Simulation summary

1. monoclinic In2Ga2AsSc3N8 (#6): SCAN (remark: doubtful: it includes the strain energy of another functional's geometry) energy of mixing from In2Ga3Sc3N8 and In2As3Sc3N8 in the Pm structure 47.84 meV/atom